Within r²SCAN molecular dynamics, one impact of a neutral 25 eV Ar atom on hydroxylated monoclinic HfO2(001), with 7.6 bridging OH per nm², after adding 7.6 HF per nm² (θ_i = 0°, b = 1.80 Å from H at +0.1 Å and 0.96 Å from F at −0.9 Å relative to the top, T_slab = 0 K) (remark: the total energy wasn't well conserved; one trajectory, not a mean) is found to have a residual kinetic energy of the retained atoms when the run ends at 330 fs of 7.62 eV, a final ΔE_pot (t = 330 fs) of 10.59 eV and a time-integrated power lost through damping to the surrounding solid at the end of the 330 fs trajectory of 6.19 eV.